r2SCAN+U+rVV10 predicts that KMnF4 (space group #2) has an E_f of -2.91 eV atom⁻¹.

rev-vdW-DF2 gives PbBi2Te2S2 (space group #166) a mean atomic volume of 30.2 Å^3/atom.